At the DFT (PBE) level, AsVTe₄ (space group Cmmm) (under 0.5 GPa pressure) shows a density of electronic states g(E) within roughly 0.2 eV on either side of the Fermi level of 0.808 states/eV per atom, a spin polarization near the Fermi level of 36.37 % and a maximum atom-resolved spin moment of 1.385 μB.
According to revPBE, LaYTi₂O₆ (space group Fm-3m) has a density of electronic states g(E) within roughly 0.2 eV on either side of the Fermi level of 0.438 states/eV per atom.
According to GFN1-xTB (tight binding), a 2D form of NbS₂ (under an in-plane biaxial strain of -3%) has a density of electronic states g(E) within roughly 0.2 eV on either side of the Fermi level of 1.058 states/eV per atom, an elastic strain energy of 8.746 meV/atom and a mean normal membrane stress (tension positive) of -1.759 N/m.
At the DFT (PBE) level, rock-salt YAs (space group Fm-3m) (-2.25% uniaxial strain along [001]) shows a density of electronic states g(E) within roughly 0.2 eV on either side of the Fermi level of 0.112 states/eV per atom, an elastic strain energy of 7.417 meV/atom and an applied uniaxial stress (σ > 0 for tension) of -4.438 GPa.
According to DFT-LDA, Si₅C₃Ge₂ (space group I-4m2) (under biaxial strain of +3% in the (001) plane) has a density of electronic states g(E) within roughly 0.2 eV on either side of the Fermi level of 0.105 states/eV per atom.
At the AM05 level, VSnS4 (space group Cmmm) (at 2 GPa) shows a density of electronic states g(E) within roughly 0.2 eV on either side of the Fermi level of 0.438 states/eV per atom, a spin polarization near the Fermi level of 58.65 % and a maximum atom-resolved spin moment of 1.145 μB.
According to DFT-LDA, TiNiSi4 (space group R-3m) has a density of electronic states g(E) within roughly 0.2 eV on either side of the Fermi level of 0.347 states/eV per atom.
At the revTPSS level, CuNi₃Sn₂Bi (space group Cm) (+2% uniaxial deformation along [001]) shows a density of electronic states g(E) within roughly 0.2 eV on either side of the Fermi level of 0.519 states/eV per atom.